Simulation summary

sederholmite (NiSe) was studied in r2SCAN linear response, where its spin-wave bandwidth (linear response) equals 339 meV, its θCW (linear response) equals -571 K and its spin-wave velocity vsw from linear-response theory equals 112.7 km s⁻¹.